DFT results

With DFT-PBEsol, we obtain for Al3GaB2N6 in P1, triclinic (at the lattice parameters of Al3InB2N6) a computed bandgap of 3.9 eV.

Experimentally, unstrained BaO (rocksalt, Fm-3m) has a band gap of 4.0 eV. Calculations on B8 BaO (biaxial ε_∥ = -0.5%, (0001) plane) with GW (G0W0 from PBEsol) yield a computed bandgap of 3.7 eV.

As measured, unstrained Bi2O3 (α) has a band gap of 2.85 eV (indirect). With r2SCAN+rVV10, we obtain for Bi2O3 in R-3c, rhombohedral (at the lattice parameters of Cr2O3) a computed bandgap of 0.0 eV.

Calculations on BaMg2P2 in P-3m1, trigonal (ε_biax = +2.4% in the (10-10) plane, all other strains zero) with GW (G0W0 from LDA) yield a computed bandgap of 1.8 eV.